According to PBEsol, monoclinic HfTaGe$_4$ [C2/m] has a volume per atom of 16.7 Å3/atom.